First-principles data

Cu2 Ge1 Te3 (Cm), Si_Te (next to 2 Cu and 2 Ge), 1 in 15 by GGA-PBEsol -> length of lattice vector a 7.242 Å, length of lattice vector b 12.45 Å, lattice constant c 4.192 Å, average distance from the impurity site to the 4 nearest atoms 2.368 Å, per-atom volume change ΔV/V0 -2.272 %
In4 Pd1 Pt2(10-11) surface (R-3m), 10.8 Å film by HSE06 hybrid DFT -> workfunction 3.97 eV
Pt1 Rh1 Ti1 Zn1(100) surface (I-4m2), 8.0 Å film by HISS -> workfunction 4.55 eV
Ga1 Ni2 Sc3 (P4/mmm) by r2SCAN meta-GGA -> length of lattice vector a 3.181 Å, lattice constant c 9.855 Å, D_calc 5.362 g/cc, average nearest-neighbor distance 2.749 Å, shortest interatomic distance d_min 2.710 Å
La2YGaN (P4/mmm), neutral Ga-on-La antisite, 30-atom cell by GGA-PBEsol -> DOS near EF (about ±0.4 eV) 0.617 states/eV per atom
Au1 Pd1 Sn1 (I4mm) by MACE-MPA-0 (machine-learned potential) (remark: without LO-TO splitting) -> highest Γ-point phonon frequency 134 cm-1
Ca2 Sn1 Zn1 (P4/mmm) by HSE06 hybrid DFT -> DOS near EF (about ±0.4 eV) 0.329 states/eV per atom
Sc6MnZnN2 (R32) by r2SCAN meta-GGA -> DOS near EF (about ±0.4 eV) 0.556 states/eV per atom, spin polarization near the Fermi level -27.50 %, largest local spin magnetic moment μ_spin 4.184 μ_B